First-principles data

When MoVC in P3m1, #156 is calculated with HSE06, the formation energy is -0.40 eV per atom.